Computed values

According to r²SCAN on r²SCAN+rVV10 geometries, a free-standing (112)-oriented anatase TiO<sub>2</sub> film (I41/amd, 6 cation layers thick) (H<sub>2</sub>O adsorbed on both faces, 1 per 29 Å² on each) (remark: not checked against measurements; these methods wrongly put other TiO2 phases below rutile) has a total energy minus the energies of bulk rutile (P42/mnm) and isolated H<sub>2</sub>O at 0 K of 50.8 meV per cation and a bulk transformation energy from rutile (P42/mnm) to the polymorph from which the slab was cut of -42.5 meV per cation.